DFT results

Within r2SCAN, CuFeCr4S8 (F-43m) is found to have a first moment of the normalized copper partial phonon density of states of 134 1/cm, a first moment of the normalized iron partial phonon density of states of 204 1/cm, a first moment of the normalized chromium partial phonon density of states of 229 1/cm and a first moment of the normalized sulfur partial phonon density of states of 272 1/cm.

BiVSbO₆ (C2/c, no. 15) was studied in HSE06, where its high-frequency dielectric constant equals 5.28, its refractive index n equals 2.30, its optical birefringence equals 0.125, its reflectivity below the band gap equals 0.155 and its electronic polarizability equals 16.3 Å³ per formula unit.

Electron carriers in SrHfSiO₅ (C2/c, no. 15) was studied in HSE06+SOC, where its peak thermoelectric power factor per relaxation time at room temperature equals 3.5 ×10¹⁰ W/(m K² s), its peak thermoelectric power factor per relaxation time at 600 K equals 11 ×10¹⁰ W/(m K² s) and its peak thermoelectric power factor per relaxation time at 900 K equals 20 ×10¹⁰ W/(m K² s).

Within r2SCAN+rVV10, Ba2GaSnP (P21/m) (at 300 K) is found to have a frequency at which the normalised accumulated lattice thermal conductivity for 100 nm crystallites reaches 50% of 48 1/cm and a frequency at which the normalised accumulated lattice thermal conductivity for 100 nm crystallites reaches 90% of 86 1/cm.